Computed values

1. Ti₃Hf₂N₄ (P3̄m1): DFT (r2SCAN) ΔH_f -1.7 eV/atom
2. Fe2P-type dinickel phosphide: DFT (r2SCAN) ΔH_f -0.5 eV/atom [expt.: formation enthalpy = -44 kcal/mol, or -0.636 eV/atom (298 K)]
3. CaHo4N4 (P2/m): DFT (r2SCAN) ΔH_f -1.7 eV/atom
4. CuGeSi3As3 (Pmn21): DFT (r2SCAN) ΔH_f 0.0 eV/atom
5. Y3CoI3 (I4132), no spin: r2SCAN+rVV10 ΔH_f -1.0 eV/atom
6. PtPd₂Si (Pnma): DFT (r2SCAN) ΔH_f -0.6 eV/atom
7. AlCo₂Si₂ (P3̄m1): DFT (r2SCAN) ΔH_f -0.5 eV/atom
8. Al₄Zn₃Zr (P4/mmm): DFT (r2SCAN) ΔH_f -0.2 eV/atom
9. CoScSi (P6̄2m): DFT (r2SCAN) ΔH_f -0.7 eV/atom
10. Pt₂LaSi₂ (P4/nmm): DFT (r2SCAN) ΔH_f -1.2 eV/atom
11. VLi₂F₆ (P4₂/mnm): r2SCAN+rVV10 ΔH_f -3.2 eV/atom
12. TlTc₃Mo₆ (P4/nmm): r2SCAN+rVV10 ΔH_f 0.1 eV/atom
13. HfAlBO₅ (C2/c): DFT (r2SCAN) ΔH_f -3.2 eV/atom
14. Cu₄BaNaKO₈ (P2₁/m): r2SCAN+U ΔH_f -1.3 eV/atom
15. Pd3AlH (P4/mbm): DFT (r2SCAN) ΔH_f -0.6 eV/atom
16. Li6AlTa24Se49 (Cm): r2SCAN+D4 ΔH_f -1.0 eV/atom
17. PdO2 (P-3m1): optB86b-vdW ΔH_f -0.5 eV/atom
18. HfThBi₂O₇ (Cmcm): DFT (PBEsol) ΔH_f -2.6 eV/atom
19. BiLuNa₂Te₄ (R3̄m): r2SCAN+rVV10 ΔH_f -1.1 eV/atom
20. Mo₂O₅F₂ (P1): r2SCAN+U+rVV10 ΔH_f -2.0 eV/atom
21. AlAgSeS (Pna2₁): r2SCAN+rVV10 ΔH_f -0.8 eV/atom
22. Mo32O47 (C2): r2SCAN+U ΔH_f -1.9 eV/atom
23. ordered TiSn₀.₁₂₅Si₁.₈₇₅O₆ (P1): DFT (r2SCAN) ΔH_f -3.0 eV/atom
24. AlAuY₂O₅ (P31m): DFT (r2SCAN) ΔH_f -3.0 eV/atom
25. Sr2IrAl (R3m): r2SCAN+rVV10 ΔH_f -0.5 eV/atom
26. Al₃Mn₂Si (C2): DFT (r2SCAN) ΔH_f -0.2 eV/atom
27. Re₂Sc₃Si₃ (Cmcm): DFT (r2SCAN) ΔH_f -0.7 eV/atom
28. RbGaSi2S6 (P1): DFT (r2SCAN) ΔH_f -1.0 eV/atom
29. Nb2Mo2MnBeAlSi (Ima2): DFT (r2SCAN) ΔH_f -0.3 eV/atom
30. LiCu6O8F (R3m): DFT (r2SCAN) ΔH_f -0.9 eV/atom
31. Be₁₅Au₂₂Ir₁₀ (P2/m): DFT (r2SCAN) ΔH_f -0.3 eV/atom
32. Re₃LiN₆ (P6₃/mcm): DFT (r2SCAN) ΔH_f 0.0 eV/atom